amorphous SiO2 surface bearing 4.1 OH groups per nm², reaction Mo(CO)6 → Mo(CO)5* + CO at a full inhibitor layer of octylphosphonic acid (bound by OctPO3H2 + OH* → PC8H18O3* + H2O; 4.1 per nm²), 1.45 nm² supercell by optB88-vdW//r²SCAN+rVV10 (remark: not checked against measurements; from a constrained structure, not a true saddle; one patch of a glass that a learned potential made; the slab has a lower form) => ΔE‡ relative to the separated reactants 5.56 eV, ETS − EIS, with the adsorbed state as initial state (IS) 6.25 eV, change in transition-state energy on inhibition, inhibited minus uninhibited, most favourable site on each surface 5.42 eV
0.25 ML O(hcp)/Ru(0001) in the (2×2) phase, reaction Hf(NMe2)4 → C8H23HfN4* + H* (by C-H scission, on the surface's metal atoms; Hf(NMe2)4 = tetrakis(dimethylamido)hafnium) at a full inhibitor layer of (dimethylamino)trimethylsilane (bound by SiMe3(NMe2) → SiC3H9* + C2H6N*; 1.1 per nm²), less one molecule per cell,, 1.76 nm² supercell by optB88-vdW//r²SCAN+rVV10 (remark: not checked against measurements) => ΔE‡ relative to the separated reactants -1.85 eV, ETS − EIS, with the adsorbed state as initial state (IS) 0.79 eV, change in transition-state energy on inhibition, inhibited minus uninhibited, most favourable site on each surface 0.22 eV, ΔE, separated reactants → adsorbed products -2.65 eV
amorphous HfO2 surface bearing 6.7 OH groups per nm², reaction O-H* + Hf(NO3)4 → O-Hf(NO3)3* + HNO3 at a full inhibitor layer of (dimethylamino)trimethylsilane (bound by SiMe3(NMe2) + H* → SiC3H9* + C2H7N; 2.5 per nm²), less one molecule per cell,, 1.19 nm² supercell by HSE06-D3(BJ)//r²SCAN+rVV10 (remark: not checked against measurements; from a constrained structure, not a true saddle; one patch of a glass that a learned potential made; the true top may be higher) => ΔE‡ relative to the separated reactants -0.65 eV, ETS − EIS, with the adsorbed state as initial state (IS) 1.37 eV, change in transition-state energy on inhibition, inhibited minus uninhibited, most favourable site on each surface 0.84 eV
clean (110) surface of tungsten, reaction Mo(MeCp)(CO)2(NO) → Mo(MeCp)(CO)(NO)* + CO* (Mo(MeCp)(CO)2(NO) = dicarbonyl(methylcyclopentadienyl)(nitrosyl)molybdenum) at a full inhibitor layer of butanethiol (bound by BuSH → C4H9S* + ½ H2; 6.1 per nm²), 1.48 nm² supercell by r²SCAN+rVV10 (remark: not checked against measurements; the inhibitors move aside, over an unknown barrier; the top may be a constrained point on the way into the layer) => ΔE‡ relative to the separated reactants 4.65 eV, change in transition-state energy on inhibition, inhibited minus uninhibited, most favourable site on each surface 11.26 eV
clean (111) surface of copper, reaction [C3H7O]* + Ru(EtCp)2 → EtCp* + [C3H7O]Ru(EtCp) (Ru(EtCp)2 = bis(ethylcyclopentadienyl)ruthenium) at a full inhibitor layer of isopropanol (bound by iPrOH → C3H7O* + ½ H2; 3.4 per nm²), 1.48 nm² supercell by r²SCAN+rVV10 (remark: not checked against measurements; a lower path may exist; an inhibitor lifts off the surface, over an unknown barrier; from a constrained structure, not a true saddle; includes a rearrangement of the surface; the products lie above the transition state; the top may be a constrained point on the way into the layer) => ΔE‡ relative to the separated reactants 1.90 eV
pristine (100) surface of TiN, reaction MoO2Cl2 → MoO2Cl* + Cl* at a full inhibitor layer of benzaldehyde (bound by benzaldehyde → benzaldehyde*; 2.2 per nm²), less one molecule per cell,, 1.78 nm² supercell by rev-vdW-DF2//r²SCAN+rVV10 (remark: not checked against measurements) => ΔE‡ relative to the separated reactants -3.04 eV, ETS − EIS, with the adsorbed state as initial state (IS) 1.01 eV, change in transition-state energy on inhibition, inhibited minus uninhibited, most favourable site on each surface 0.21 eV, ΔE, separated reactants → adsorbed products -3.21 eV